Zr$_2$Nb$_2$CoIrSi$_4$ (No. 21) | PBEsol | magnetic moment: 0.10 Bohr magnetons per atom
Pt$_7$Ni$_2$ (No. 162), +2.4% biaxial strain in the (11-20) plane, other dimensions held | HSE12s | magnetic moment: 0.64 Bohr magnetons per atom
Sc6CoO12 (R-3) | OFR2 | magnetic moment: 0.16 Bohr magnetons per atom
MoW2Mn6Pt3 (C2/m) | r²SCAN (remark: doubtful) | magnetic moment: 0.99 Bohr magnetons per atom
CrAu$_4$ (No. 12), +4.5% biaxial strain in the (001) plane | vdW-DF-C09 | magnetic moment: 0.00 Bohr magnetons per atom
NbCoNiAl (No. 216), at 1.5 GPa | PBEsol | magnetic moment: 0.19 Bohr magnetons per atom
Re3FeB4 (Pm) | AM05 | magnetic moment: 0.24 Bohr magnetons per atom
VInSbF6 (P3), +2% biaxial strain in the (0001) plane, other dimensions held | HSE06 | magnetic moment: 0.33 Bohr magnetons per atom
Heusler ScCo$_2$Sn, +3% biaxial strain in the (001) plane, other dimensions held | PBEsol | magnetic moment: 0.26 Bohr magnetons per atom [measured: unstrained ScCo2Sn (Fm-3m): saturation moment per atom = 0.255 μB (at 4.2 or 5 K)]
HfV$_3$S$_3$Se$_5$ (No. 156) | LDA | magnetic moment: 0.25 Bohr magnetons per atom
YCuMnGe$_2$ (No. 119), +1.5% uniaxial strain along [110] | PBEsol | magnetic moment: 0.62 Bohr magnetons per atom
Mn$_4$Pt$_4$BiSb$_3$ (No. 215) | WC | magnetic moment: 1.34 Bohr magnetons per atom
WCo$_3$ (No. 139) | PBEsol | magnetic moment: 0.40 Bohr magnetons per atom
Ti$_4$CoPd (No. 123) | rev-vdW-DF2 | magnetic moment: 0.06 Bohr magnetons per atom
LaFeCo$_2$ (No. 166) | vdW-DF-cx | magnetic moment: 0.76 Bohr magnetons per atom
OsGaCl$_6$ (No. 166) | HSE12 (remark: not the ground state) | magnetic moment: 0.00 Bohr magnetons per atom
FeRhPt$_4$ (No. 38) | HSE06 | magnetic moment: 1.12 Bohr magnetons per atom
TaFe2Rh (I4/mmm) | HSEsol (remark: doubtful: it relaxed to a cell whose proportions differ from the given one's by over 8%) | magnetic moment: 1.27 Bohr magnetons per atom
Co$_5$Al$_4$Ge (No. 123) | r²SCAN | magnetic moment: 0.16 Bohr magnetons per atom
CoPdCu$_2$In (No. 156), on the lattice of CoPdAu2In | AM05 | magnetic moment: 0.39 Bohr magnetons per atom
MnS (No. 119) | PBEsol+SOC | magnetic moment: 0.00 Bohr magnetons per atom
Hf$_3$V$_3$C$_5$N (No. 123) | optB88-vdW (remark: doubtful) | magnetic moment: 0.06 Bohr magnetons per atom
LuCr2Si2 (I4/mmm) | WC | magnetic moment: 0.00 Bohr magnetons per atom
MnCuPtAu (No. 47) | r²SCAN | magnetic moment: 0.00 Bohr magnetons per atom